First-principles data

interstitial C atom at the asymmetrical (3 -4 0)/(2 -11 10) boundary of a Σ75 (52.2°) bicrystal of CsCl-type NiAl, site at rank 35 of 108 in descending stability according to a machine-learned interatomic potential, solute atoms per area 0.81 nm⁻² / PBEsol + Landauer transport (remark: the same calculation in r2SCAN missed its lab check on pure metals' clean boundaries; may depend on the cell's size; may not be converged) / segregation-induced change in GB specific resistance: 0.091 fΩ m² / specific resistance: 0.780 fΩ m² / mean electron reflectance with the (3 -4 0) grain as the incident side: 44.4 % / mean electron reflectance with the (2 -11 10) grain as the incident side: 44.8 % / area-normalized Landauer conductance: 0.5725 ×10¹⁵ S/m²
the 180° domain wall on (10-10) in wurtzite Al0.917La0.083N, the zigzag inversion boundary IDB*, one random arrangement of 216 sites / r²SCAN+rVV10 / mean bond distance around Al atoms in the domain interior: 1.907 Å / mean bond distance around La atoms in the domain interior: 2.305 Å / mean Al bond length at the domain wall: 1.901 Å / mean La bond length at the domain wall: 2.364 Å
gaseous Ta(NtBu)F2⁻, anion of: (tert-butylimido)difluorotantalum / ωB97M-V//ωB97X-D3(BJ) / spin multiplicity of the ground state: 1
molecular N2 at an interstitial site in a-Ga-Zn-O (Ga:Zn atomic ratio 1:2), site: beside a void, form at q = 0: N2 molecule, metal bonds: none on either N, EC − EF = 0 eV, reference: N2(g) / HSE06 (remark: a learned potential made the glass; not checked against measurements; without dispersion; one site in one model) / E^f (q = 0): 0.24 eV